Cl-covered Si(001)-2×1, strained by −1.5% in its plane, reaction H2(g) + Cl* → H* + HCl(g) (exchange with a surface group; the two bonds swap partners) at a surface Si atom, surface cell area 2.29 nm²; ωB97M-V//r2SCAN+rVV10 (remark: not checked against measurements); reactant adsorption energy (negative if bound) -0.04 eV; energy of the separated products relative to the separated reactants 0.71 eV; reaction energy to the adsorbed product state, referenced to the separated reactants, before desorption 0.57 eV; desorption energy of the gaseous product 0.14 eV
a-SiO2 with 1.4 free OH/nm², ligand transfer O* + NbCl5 → O-NbCl4* + Cl*, which hands Cl to a top Si atom (originally bonded to 4 O), surface unit cell of 1.45 nm²; r2SCAN+rVV10 (remark: not checked against measurements; one patch of a glass that a learned potential made; the site is in a strained three-membered ring; the surface is metastable, as it has a lower form); reactant adsorption energy before reaction (negative means binding) -0.98 eV; ΔE from the separated reactants to the product -1.74 eV